crystal, symmetry, system, method, calculated Eg (direct) [eV]
ordered Cd0.25Zn0.75S0.75Se0.25, "Cm, #8", "+1.6% biaxial strain in the (001) plane, other dimensions held", DFT (LDA), 1.115